Computed values

an O vacancy with added H near the interface of Al2O3 on As-terminated In0.5Ga0.5As(001), 5.2 Å into the amorphous Al2O3 from interface 1, the upper As-terminated (001) face of In0.5Ga0.5As against Al2O3; HSE06 (remark: one site in one model; shallow levels aren't counted); equilibrium defect charge state across the full band gap of In0.5Ga0.5As 1 e